{"compound": "Zr6ON2", "space_group": "Pnnm", "method": "r²SCAN", "B0 [GPa]": 164}
{"compound": "Au", "space_group": "R-3m", "method": "r2SCAN+rVV10", "B0 [GPa]": 125, "measured": "Au (Fm-3m): bulk modulus 173.2 GPa (300 K)"}